First-principles data

Task: estimate the HSE06 result for Li3YAs2 in No. 164.
Answer: bulk modulus 59 GPa

Task: estimate the PBEsol result for GaGeO3 in No. 162.
Answer: bulk modulus 126 GPa

Q: What does MACE-MPA-0 (machine-learned potential) give for Ti2WAl5 in No. 25?
A: The bulk modulus is 145 GPa.

Task: estimate the r2SCAN result for half-Heusler MgPtSb in F-43m.
Answer: bulk modulus 106 GPa